Simulation summary

| Crystal | Space group | System | Theory | Remark | Result |
|---|---|---|---|---|---|
| 2H-SnS2 | P-3m1 | - | PBE+D3(BJ) | - | volume per atom 22.4 Å3/atom |
| cubic ordered InSb0.75P0.25 | P-43m | - | DFT (PBEsol) | - | estimated Vickers hardness (empirical correlation) 3.388 GPa; longitudinal acoustic velocity (polycrystalline average) 3.743 km/s; isotropic aggregate VS 2.015 km/s; Debye temperature from elastic constants 210.7 K |
| tetragonal TaWRh6 | P4/mmm | - | PET-OMat-S (machine-learned potential) | - | formation energy from the elements -0.43 eV atom⁻¹ |
| trigonal HfSiC2 | P3m1 | - | PET-OMat-S (machine-learned potential) | without LO-TO splitting | highest Γ-point phonon frequency 822 1/cm |
| cubic Cs2NaLuCl6 | Fm-3m | on the lattice of Cs2NaLaCl6 | DFT (PBE) | - | theoretical lowest direct bandgap 4.989 eV |
| rhombohedral ordered In0.2Ga0.8P | R3m | - | DFT (PBEsol) | - | theoretical band gap 1.09 eV |
| orthorhombic Pb2TiVS6 | Pmm2 | +1.6% biaxial strain in the (001) plane | DFT (PBEsol) | - | theoretical band gap 0.00 eV |
| monoclinic Fe3WSb4 | P2/m | - | DFT (PBEsol) | - | formation energy from the elements 0.13 eV atom⁻¹ |